Computed values

- CuNb<sub>4</sub>N<sub>5</sub> (space group P-6m2), spin-unpolarized: r2SCAN enthalpy of formation -0.97 eV per atom
- RbAuSe (space group Cmcm): HSE06 calculated E<sub>gap</sub> 2.69 eV